Computed values

Crystal; Space group; System; Theory; Remark; Result
a-InGaZnO (In:Ga:Zn = 3:1:2); -; O atom (bonded to 2 In and 2 Zn at 1.95 to 2.17 Å), quenched sample no. 7, free of defects; LAK on r²SCAN geometries; "such values missed their lab check; a learned potential made the glass"; electric quadrupole coupling constant C_Q of the O-17 nucleus 1.40 MHz
amorphous InGaZnO4 of low density (5.53 g/cm³); -; "O atom (neighbours In at 2.05 Å (which has 5 O), In at 2.05 Å (4 O), In at 2.19 Å (6 O); 3.08 Å from the defect) at an O vacancy holding one H (charge 0; as H on metal; the missing O was bonded to 2 In and 1 Zn; nearest metals In at 1.9 Å, In at 2.3 Å, Zn at 2.4 Å, In at 3.2 Å and Zn at 3.3 Å)"; LAK on r²SCAN geometries; "a learned potential made the glass; this form is never the stable one in HSE06"; "s contribution to the local spin moment in the PAW sphere 0.004 electrons; α minus β p-electron population in the atom's PAW sphere 0.084 electrons"
zinc-blende GaP; F-43m; interstitial Ga, charge 0, spin 1/2, about Cs symmetry, nucleus: P with 4 Ga at 2.35 to 2.36 Å, 5.31 Å from the atom with the most spin, mean of 2 alike; PBEsol on HSE06 geometries; "this charge is never the stable one; the state is in doubt; the isotropic part lacks core polarization; in a test radical the isotropic part was over 25% off the all-electron value"; "isotropic hfcc a(³¹P) 52.2 MHz; axial hyperfine parameter b of phosphorus-31 (with A∥ = a + 2b) 3.47 MHz"
SiFN(CH3)2* → N(CH3)2* + SiF* step on the Ni-terminated (100) facet of δ-Ni2Si, indexed with b < a < c; -; -; r²SCAN+rVV10//rev-vdW-DF2; the same calculation in rev-vdW-DF2 missed its lab check; reaction barrier measured from the adsorbed reactant 1.25 eV
bare Ru(0001); -; "C atom (in C5H5; bonded to H and 2 C, and to Ru of the surface; one of 4 alike) of the adsorbed product of the step RuCp2 → Ru(C5H5)* + C5H5*, coverage 0.99 per nm²"; r²SCAN ΔSCF on r²SCAN+rVV10 geometries; "its lab check passed, but had no case like this; the product may have lower forms"; carbon 1s electron binding energy below the Fermi level after calibration against a single experimental peak 284.00 eV
gaseous SiF2(NiPr2); -; name: (diisopropylamido)difluorosilicon; binary-encounter-Bethe (BEB) theory on Hartree-Fock orbitals with an ωB97M-V threshold; not checked against measurements; "total electron ionization cross section at 8 eV 0.0200 Å²; total electron ionization cross section at 10 eV 0.239 Å²; total electron ionization cross section at 12 eV 0.588 Å²; total electron ionization cross section at 15 eV 1.71 Å²; total electron ionization cross section at 20 eV 5.68 Å²; total electron ionization cross section at 30 eV 12.7 Å²"
reaction 1/2 [RhCl(CO)2]2(g) + O2(g) → Rh(s) + 2 CO2(g) + 1/2 Cl2(g); -; -; r²SCAN+rVV10//rev-vdW-DF2; this method missed its lab check, putting depositions too far uphill; "reaction energy (electronic) -3.75 eV; ΔG_rxn (200 °C, each gas at 1 bar) -4.17 eV; ΔG_rxn (300 °C, each gas at 1 bar) -4.26 eV; ΔG_rxn (400 °C, each gas at 1 bar) -4.34 eV"
gaseous AsH(OMe); -; name: hydrido(methoxo)arsenic; CCSD(T)//ωB97X-D3(BJ); not checked against measurements; "VIE 8.07 eV; adiabatic ionisation potential (AIP) 7.89 eV; vertical electron affinity 0.77 eV; adiabatic electron affinity 1.04 eV; vertical photodetachment energy of the anion 1.22 eV"
Al7BN8; Cm, No. 8; Ga_B defect, ordered alloy, elemental reference states for all atomic chemical potentials; HSE06; not checked against measurements; "formation energy for E_F in the middle of the band gap -0.91 eV; ground-state defect charge for E_F − E_V = E_g/2 0.00 e; defect formation energy ΔH_D,q (q = 0, E_F = E_V) -0.91 eV"
the second intermediate in the aqueous cleavage of the Si-N bond of SiH2(NH2)-NHSiH3 (a cluster model of hydrogen-rich nitride or polysilazane) by acid hydrolysis with H3O⁺; -; "3 further explicit waters, etchant at 1 mol/L, associative path; at this point: adduct"; ωB97M-V/SMD//B3LYP-D4; -; "Si(central)–N(leaving) Wiberg index 0.75; intrinsic atomic orbital (IAO) charge on the Si center 1.25 e; IAO atomic charge on the departing N atom -1.17 e; WBI of the newly formed Si–O bond 0.51"
amorphous ternary oxide containing indium and gallium in a mole ratio of 1 to 2; -; "O vacancy (charge +1; the missing O was bonded to 2 In and 1 Ga; nearest metals Ga at 1.7 Å, In at 2.0 Å, In at 2.3 Å, Ga at 3.4 Å and Ga at 3.4 Å)"; HSE06 on r²SCAN geometries; "not checked against measurements; a learned potential made the glass; this form is never the stable one in HSE06"; "second-moment width √M_2 of the full In, Ga and H ESR hyperfine envelope 149.9 mT; rms width of the whole ESR spectrum from In, Ga and H hyperfine coupling with the dominant nucleus omitted 54.1 mT; participation ratio (PR) of the spin density as a fraction of a roughly 180-atom cell 0.044"
NaCl-type Ga0.75Sc0.25N with Al substituting 16.7% of the cations; -; fully relaxed Ga28Sc12Al8N48 supercell, one special quasi-random structure; r²SCAN+rVV10; -; "Bader charge of Ga (average) 1.72 e; Bader charge of Sc (average) 1.92 e; Bader charge of Al (average) 2.52 e; Bader charge of N (average) -1.90 e"